First-principles data

DFT-HSE06 run on β-trisilicon tetranitride, Os_Si, charge -1, spin 1/2, about Cs symmetry, nucleus: N with 3 Si at 1.72 to 1.75 Å, 4.55 Å from the atom with the most spin, mean of 2 alike finished: p contribution to the site's PAW-sphere spin magnetisation = 0.005 electrons
DFT-r2SCAN run on Si dangling bond back-bonded to two Si and one O near the HfSiO4/Si(001) interface, 0.7 Å into the Si from interface 1, the upper (001) face of Si against HfSiO4, total charge +1, reaction: Si-H + H in a bond of the channel → bare Si + H2 (remark: one path at one site in one model; the same calculation in HSE06 missed its lab check) finished: reverse barrier = 0.65 eV
HSE06 ΔSCF on r2SCAN+rVV10 geometries run on bare monoclinic HfO2(-111), W atom (in F4W; bonded to 4 F, and to 2 O of the surface) of the adsorbed product of the step WF5* → WF4* + F* (earlier: WF6 dissociates at its bond to F), coverage 0.76 per nm² (remark: its lab check passed, but had no case like this; its calibration, in a metal, may not carry over; the product may have lower forms; less sure, as electrons probably drifted into a level that the hole pulls down; less sure for a transition metal in a compound) finished: W 4f7/2 BE (vs. E_vac of the adsorbate-free surface, one-point calibration to experiment) = 42.14 eV
DFT-r2SCAN run on amorphous In-Zn oxide (In:Zn = 2:1), O atom (bonded to 4 Zn; 3.12 Å from the defect) at an O vacancy (charge 0; the missing O was bonded to 3 In and 1 Zn; nearest metals In at 1.7 Å, In at 2.2 Å, Zn at 2.3 Å, In at 2.7 Å and Zn at 3.4 Å) (remark: not checked against measurements; a learned potential made the glass; it may ionize in a larger cell; with the core hole its sign may differ) finished: initial-state O 1s core-level shift (CLS) from the mean O binding energy in the defect-free film = -0.14 eV, ΔEB(O 1s, initial state) with respect to the same site in the defect-free cell = 0.17 eV
transition-state theory on HSE06-D3(BJ)//r2SCAN+rVV10 with a ωB97M-V cluster correction run on H-terminated C(001)-2×1 diamond, reaction NH2(g) + H* → NH3(g) (abstraction by a radical) at a surface C atom, 1.01 nm² cell (remark: r2SCAN+rVV10 missed its lab check on barriers) finished: log10 r (r in s⁻¹ per free site), from the gas phase at 1 Torr and 700 °C = 2.2, log10 r (r in s⁻¹ per free site), from the gas phase at 1 Torr and 900 °C = 2.5, log10 r (r in s⁻¹ per free site), from the gas phase at 1 Torr and 1100 °C = 2.8
DFT-PBEsol run on Fe_6 cluster on the clean wurtzite ZnO(10-10) surface, unreacted with the surface (remark: the same calculation in r2SCAN+rVV10 missed its lab check; a larger cell may hold a lower, longer shape; rests on an intact structure that is metastable against reacting with the surface; the flat form isn't level) finished: E_upright/heaped − E_flat = 0.08 eV
PBEsol ΔSCF on r2SCAN+rVV10 geometries run on Mo(110), with half a layer of O in threefold hollows (2×1), Cl atom (bonded to W; Cl-W 2.29 Å) of intact adsorbed WCl5, coverage 0.89 per nm² (remark: not checked against measurements; partly dissociated, with a bond stretched by over 18%; at best metastable, as a reacted form is lower) finished: Cl 2p3/2 BE shift (after adding the work function of the surface without adsorbates, reference: Cl attached to H in HCl vapor) = -4.18 eV
r2SCAN molecular dynamics run on Si0.5Ge0.5(100) with each dimer's Si capped by OH and its Ge by H, in an anti-aligned (alternating-side) pattern along the row, recoil ejection of H from the surface, kick along the outward normal to the H atom, which has 1 H-Ge bond to the surface and lies 0.64 Å below the highest atom, 1.22 nm² cell at 0 K (remark: not checked against measurements; from the kinematics of one elastic head-on hit from behind, so not a sputtering threshold) finished: minimum incident He ion energy to reach the recoil threshold = 5.03 eV, minimum incident Ne ion energy to reach the recoil threshold = 17.8 eV, minimum incident Ar ion energy to reach the recoil threshold = 33.7 eV, minimum incident Kr ion energy to reach the recoil threshold = 68.8 eV, minimum incident Xe ion energy to reach the recoil threshold = 107 eV, electron energy Ee required to produce the threshold recoil in a head-on elastic collision = 1.48 keV
PBE0-D3(BJ)//ωB97X-D3(BJ) run on product complex of the gas-phase ligand exchange W((CH3)3CN)2(N(CH3)2)2 + AlH3 → WH((CH3)3CN)2(N(CH3)2) + AlH2(N(CH3)2), singlet (remark: not checked against measurements) finished: H(298 K) − ΣH(free reactants, 298 K) = -196.3 kJ mol⁻¹
ωB97M-V/SMD//B3LYP-D4 run on Si–Si bond cleavage in the SiGe cluster model Si(OH)3-Si(GeH3)3 by HF2⁻ in aqueous solution, 3 further explicit waters, etchant at 1 mol/L, associative path (remark: this method missed its lab check) finished: E_elec(RC) rel. to isolated reactants = -62.6 kJ mol⁻¹, electronic energy ΔE of the first TS (formation of the silicon-fluorine bond) with the isolated reactants as zero = -26.3 kJ mol⁻¹, electronic energy of formation of the first intermediate (adduct) from the isolated reactants = -52.6 kJ mol⁻¹, relative electronic energy of the second intermediate (bond cleaved, new group at the center, separated reactants set to zero) = -62.8 kJ mol⁻¹, third transition-state electronic energy for 2 hydrogen transfers, referenced to infinitely separated reactants = -35.9 kJ mol⁻¹, electronic energy of the post-reaction complex with respect to the separated reactants = -165.7 kJ mol⁻¹
DFT-PBEsol run on grain-boundary B in fcc Cu (Σ19 symmetric tilt, (331) plane, [1-10] axis), one solute atom per 1.11 nm² (remark: only its sign in r2SCAN was checked against measurements) finished: Rice-Wang change in cleavage work per impurity atom (negative when embrittling), impurity at its minimum-energy site on either cleaved surface = 0.97 eV
r2SCAN ΔSCF run on a-In-Zn-O (cation ratio In:Zn = 1:3), O atom (neighbours Zn at 1.89 Å (which has 4 O), Zn at 1.93 Å (4 O), Zn at 2.09 Å (4 O), In at 2.11 Å (5 O)), defect-free, quenched sample 6 (remark: not checked against measurements; a learned potential made the glass) finished: EB(O 1s) − ⟨EB(O 1s, defect-free film)⟩ = -0.01 eV
HSE06 on r2SCAN+rVV10 geometries run on sphalerite-type AlN with Mg and W occupying 6.25% and 2.08% of the cation sublattice, respectively, stress-free, one quasi-random Al44Mg3WN48 cell (remark: not checked against measurements) finished: relative energy with respect to the wurtzite phase = 44.0 meV per formula unit
HSE06-D3(BJ)//r2SCAN+rVV10 run on α-Al2O3(0001) bearing 15.3 bridging OH per nm² (hydroxylated), reaction O-H* + BF3 → O-BF2* + HF (first ligand exchange), 1.37 nm² cell finished: calculated thin-slab Eg including surface states prior to reaction = 5.65 eV, vacuum-aligned highest occupied eigenvalue of the initial slab = -6.33 eV, vacuum-referenced LUMO level of the slab prior to the reaction = -0.68 eV, calculated HOMO–LUMO gap of the thin slab after reaction (including surface states, any gaseous by-product removed) = 5.94 eV, E_HOMO − E_vac of the slab after the reaction step with any gaseous product removed = -6.80 eV, E_LUMO of the reacted slab vs. vacuum (any gas-phase product removed) = -0.86 eV
transition-state theory on HSE06-D3(BJ)//r2SCAN+rVV10 run on (101) surface of α-cristobalite SiO2 with a single-silanol density of 4.9 nm⁻², etch step (*O)SiF3 + HF(g) + MeOH(g) → *OH + CH3OH(g) + SiF4(g) (HF breaking the last Si-O back bond, with MeOH as the proton's relay; once the site has reacted with 2 HF), 1.63 nm² cell (remark: r2SCAN+rVV10 missed its lab check on barriers; the products lie above the transition state; the saddle may be that of another motion) finished: log10(k/s⁻¹) for barrier crossing from the adsorbed state at 25 °C = 0.6, log10(k/s⁻¹) for barrier crossing from the adsorbed state at 250 °C = 5.3, log10(k/s⁻¹) for barrier crossing from the adsorbed state at 600 °C = 7.7
r2SCAN+rVV10//rev-vdW-DF2 run on cyclo[C(CH2CH3)CH2CH2CH2CH] adsorbed on Ir(100) (remark: the same calculation in rev-vdW-DF2 missed its lab check) finished: energy of adsorption (negative = exothermic) = -2.16 eV, formation energy referenced to gas-phase CH4 and H2 = 4.50 eV